Simulation summary

At the hybrid DFT (HSE06) level, zirconium-site palladium (PdZr) in zircon (ZrSiO4) (remark: this charge state isn't settled) shows a distance from the Pd atom to its nearest neighbour, O (charge -2) of 2.17 Å, a displacement of the Pd atom from the lattice site (charge -2) of 0.32 Å, a distance from the Pd atom to its nearest neighbour, O (charge -3) of 2.25 Å and a displacement of the Pd atom from the lattice site (charge -3) of 0.01 Å.

At the optB88-vdW//rev-vdW-DF2 level, the reaction Sc(MeCp)3* → Sc(cyclo[C(CH2)CHCHCHCH])(MeCp)2* + H* on Al/Sc-terminated Al3Sc(111) precovered with 2.0 (MeCp) per nm² (slab cell with a surface area of 2.03 nm²) (remark: the same calculation in rev-vdW-DF2 missed its lab check on clean surfaces' barriers; the surface itself rearranges; any barrier to entering the layer is left out) shows an energy of the transition state relative to the gas-phase reactant of -0.33 eV.

According to LAK on r2SCAN geometries, an O atom (bonded to 2 Ga and 1 Zn; to 3 Ga and 1 Zn without the defect; 2.20 Å from the defect) at an O vacancy (charge 0; the missing O was bonded to 3 Ga; nearest metals Ga at 1.3 Å, Ga at 1.8 Å, Ga at 2.9 Å, Zn at 3.4 Å and Ga at 3.5 Å) in non-crystalline Ga-Zn oxide of metal composition Ga:Zn = 2:1 (remark: such values missed their lab check; a learned potential made the glass; includes a lasting rearrangement of the glass) has a quadrupole coupling C_Q of ¹⁷O of 4.97 MHz.

According to binary-encounter-Bethe (BEB) theory on G0W0 levels//ωB97X-D3(BJ), gaseous GaI3 (name: gallium triiodide) (remark: not checked against measurements) has a total electron-impact ionization cross section at 70 eV of 18.7 Å², a total electron-impact ionization cross section at 100 eV of 17.2 Å², a total electron-impact ionization cross section at 200 eV of 12.7 Å², a total electron-impact ionization cross section at 500 eV of 7.21 Å² and a total electron-impact ionization cross section at 1000 eV of 4.36 Å².

At the HSE06 ΔSCF on r2SCAN geometries level, a Ga atom (neighbours O at 1.83, 1.85, 1.86 and 1.88 Å; nearest metal Ga at 2.92 Å) in amorphous Ga2O3 (quenched structure 5, no defects) (remark: not checked against measurements; a learned potential made the glass) shows a core-level Ga 2p binding-energy shift (relative to its element's mean in the defect-free film) of 0.39 eV.

According to DFT (r2SCAN), V_As near the interface of coherently strained In0.5Al0.5As on In0.5Ga0.5As(001) (9.5 Å deep in In0.5Ga0.5As from interface 2, site coordinated by 2 Ga and 2 In) (remark: one site in one model; one charge is only metastable; the same calculation in HSE06 missed its lab check) has a transition level above valence band of In0.5Ga0.5As (+3/+1) of -0.52 eV and a transition level above valence band of In0.5Ga0.5As (+1/0) of 0.51 eV.

According to rev-vdW-DF2, the reaction SiFCH3* → CH3* + SiF* on Si-terminated HfSi(210) (axes b < c < a) (remark: this method missed its lab check) has an activation barrier from the adsorbed reactant of 1.35 eV.

At the harmonic transition-state theory on r2SCAN+rVV10//rev-vdW-DF2 level, the elementary step Al(C2H5)3* → Al(C2H5)2* + C2H5* over Al/Cu-terminated CuAl2(101) (θ phase) (remark: the same calculation in rev-vdW-DF2 missed its lab check on barriers; it probably has a faster way to split; no saddle, as the path falls straight to the products) shows a log10 of the forward rate constant in s⁻¹ (200 °C) of 11.2, a log10 of the forward rate constant in s⁻¹ (300 °C) of 11.4, a log10 of the forward rate constant in s⁻¹ (400 °C) of 11.4, a log10 of the backward rate constant in s⁻¹ (300 °C, per site at unit coverages) of 7.3 and a log10 of the reaction probability per collision from the gas (300 °C) of 0.0.

According to ωB97X-D3(BJ), the reactant complex of the gas-phase protolysis Cu(P(CH3)3)Cp + HCOOH → Cu(P(CH3)3)(HCOO) + CpH (singlet) has a Cu-C distance (bond that the reaction breaks) of 2.21 Å, a Cu-C Mayer bond order (bond that the reaction breaks) of 1.35, a H-O distance (bond that the reaction breaks) of 0.98 Å, a H-O Mayer bond order (bond that the reaction breaks) of 0.88, a Cu-O distance (bond that the reaction forms) of 3.53 Å and a Cu-O Mayer bond order (bond that the reaction forms) of 0.00.

At the BEEF-vdW on rev-vdW-DF2 geometries level, an ordered monolayer of the thiol C12H23F3S (R-SH → RS* + H*, R = 12,12,12-trifluorododecyl, H* on a surface anion) on bare AlN(10-10) (remark: this kind of calculation missed its lab check) shows a packing density with the lowest energy per molecule (out of 2.59, 3.24 and 4.32) of 3.24 molecules/nm².

At the hybrid DFT (HSE06) level, a carbon–carbon defect pair (CN–CN) in sinoite (disilicon dinitride oxide) (charge-state-specific ground-state geometry) (remark: the supercell may bias an open shell's anisotropy; not checked against measurements) shows a transition level above the valence band top at a hydrostatic volume change of -1.5% (+2/0) of 0.631 eV, a transition level above the valence band top at a hydrostatic volume change of +1.5% (+2/0) of 0.561 eV, a transition level above the valence band top at -2% biaxial strain in the (001) plane (+2/0) of 0.831 eV, a transition level above the valence band top at +2% biaxial strain in the (001) plane (+2/0) of 0.435 eV, a transition level above the valence band top at -1% strain under uniaxial stress along [100] (+2/0) of 0.583 eV and a transition level above the valence band top at +1% strain under uniaxial stress along [100] (+2/0) of 0.598 eV.

According to HSE06 on r2SCAN+rVV10 geometries, polar orthorhombic (Pca21) ZrO2 with uncompensated vacancies on 1.56% of the O sites ((111) film at +2% biaxial strain, Zr32O63 cell, uniform polarization reversal with the polar and spacer layers swapping roles) has a calculated band gap (at the transition state) of 2.2 eV.

According to harmonic transition-state theory on r2SCAN+rVV10//rev-vdW-DF2, SiH3N(CH3)2* → SiH2N(CH3)2* + H* on Co/Si-terminated CoSi2(110) (remark: the same calculation in rev-vdW-DF2 missed its lab check on barriers; it probably has a faster way to split; DFT didn't follow the whole path) has a log10 of the backward rate constant in s⁻¹ (300 °C, per site at unit coverages) of 2.6 and a log10 of the reaction probability per collision from the gas (300 °C) of 0.0.

According to DFT (r2SCAN), lanthanum diffusing by the vacancy mechanism in wolfram (W) (Pm-3n, #223) (substituting for W, as a complex with a vacant W site) (remark: not checked against measurements) has a migration barrier (along [010]) of 5.57 eV, a upper bound on the migration barrier (in all three dimensions) of 6.09 eV, a top of the highest hop in which the guest moves (above the lowest guest-vacancy pair) of 5.57 eV and a solute-vacancy binding energy (positive if they attract) of 4.01 eV.

At the ωB97M-V/C-PCM//B3LYP-D4 level, Si-Si bond scission by HF(aq) in Si(OH)3-Si(SiH3)2GeH3 (a molecular model of SiGe) (plus 3 explicit H2O, etchant conc. 1 M, proceeding associatively) (remark: this method missed its lab check) shows a Gibbs energy barrier at 25 °C (largest rise from the reactants or any minimum reached first) of 61.7 kJ/mol and a log10 of the Eyring rate per bond in s⁻¹ (25 °C, 1 mol/L of etchant) of 2.0.

According to LDA on r2SCAN+rVV10 geometries, a shorted capacitor of wurtzite Al0.67Sc0.33N (0001) between Mo(110) electrodes (8 cation planes thick, ordered alloy with zigzag chains of the rarer cation, bcc Mo strained to fit the film, abrupt single-domain model, with 1/3 H added for each outermost cation at its top interface, polarized toward the top interface) (remark: not checked against measurements; includes any change in the interface's reconstruction) has an energy change from the stoichiometric interface (relative to H2 at 0 K, uncorrected) of -0.82 eV per H added.

According to LAK on r2SCAN geometries, rutile GeO2 (P42/mnm) with a 6.25% Hf fraction on the Ge sublattice (2.2×10²¹ cm⁻³) (neutral dopants arranged periodically, fixed undoped r2SCAN cell, without spin-orbit interaction) (remark: the same calculation in HSE06 missed its lab check) has a calculated change in the band gap on doping (between the host-like band edges) of 0.319 eV.

According to DFT (r2SCAN), Cl_C at the Si-core 30° Shockley partial in the basal plane of carborundum (SiC) (P6_3mc, #186) (4H polytype, Burgers vector 1/3⟨1-100⟩, line along ⟨11-20⟩, glide plane (0001), core structure: glide set, with its core atoms paired along the line, one defect per 12.3 Å of line) has a distance from Cl to its nearest atom (in the bulk, charge +3) of 2.28 Å and a Löwdin charge of Cl (in the bulk, charge +3) of 0.12 e.

At the RPBE level, Nb cluster with 2 atoms on Mo(110) (putative global minimum, unreacted with the surface) (remark: the same calculation in r2SCAN+rVV10 missed its lab check) shows a binding energy per atom against isolated adatoms (positive if bound) of 0.26 eV, an energy to detach one atom as an isolated adatom of 0.52 eV, an energy per atom relative to the bulk metal of 0.43 eV and a binding energy per atom against free atoms (positive if bound) of 5.96 eV.

At the DFT-PBEsol level, the band of the Si-O stretch of OH bonded to Si (mixed with the wag of CH2 bonded to C and Ru; motion of the slab's own bonds; the higher in wavenumber of 2 such; one mode per cell) at the reacting site after the step O-H* + Ru(EtCp)(dmpd) → O-Ru(dmpd)* + EtCpH (dmpd = 2,4-dimethylpentadienyl) on hydroxylated (101) face of α-cristobalite SiO2 with 4.9 OH nm⁻² present as single silanols (1.6 nm² per periodic cell) (remark: not checked against measurements; the product may have lower forms) shows an infrared intensity (per cell, field normal to the surface) of 9.6 km/mol.

At the RPBE ΔSCF on r2SCAN+rVV10 geometries level, a surface Ti atom (bonded to 5 N, and to Br of the adsorbate; 0.1 Å below the adsorbate-free surface's top heavy atom; one of 3 alike) beside reacted SiBr4 (split into Br3Si (on Ti) and Br (on Ti)) on bare TiN(100) (coverage 0.86 per nm²) (remark: its lab check passed, but had no case like this; other products may be lower) shows a core-level Ti 2p3/2 binding-energy shift (relative to the substrate's own line) of 0.19 eV.

At the rev-vdW-DF2 level, dissociation of adsorbed SiFN(CH3)2 into adsorbed N(CH3)2 and SiF on the (110) surface of tetragonal MoSi2, Mo/Si-terminated shows a N-Si distance in the transition state (breaking bond) of 2.62 Å, a magnitude of the transition state's imaginary frequency (rigid slab) of 161 cm-1, a net Bader charge on the adsorbate in the transition state of -0.57 e and a zero-point correction to the forward barrier of -0.07 eV.

At the LAK on r2SCAN geometries level, a Zn atom (bonded to 5 O; 3.89 Å from the defect) at interstitial H (charge -1; as a hydroxyl; nearest metals Ga at 2.4 Å, Ga at 2.4 Å, Zn at 2.6 Å, Ga at 3.2 Å and Ga at 3.3 Å) in a-InGaZnO4 obtained at a quenching rate of 3 K ps⁻¹ (remark: such values missed their lab check; a learned potential made the glass; it may ionize in a larger cell; metals trap two of the electrons, and in HSE06 such forms are almost never as stable as charge +1) shows a quadrupole coupling C_Q of ⁶⁷Zn of 18.6 MHz.

According to PBEsol on HSE06 geometries, a gallium–gallium defect pair (GaAs–GaAs) in ZB gallium monoarsenide (charge -1, spin 1/2, about C1 symmetry, nucleus: As with 4 Ga at 2.44 to 2.47 Å, 3.93 Å from the atom with the most spin) (remark: sensitive to the k-mesh) has a quadrupole coupling eQVzz/h of ⁷⁵As of -37.3 MHz and a net spin on the atom (in its Voronoi cell) of 0.063 electrons.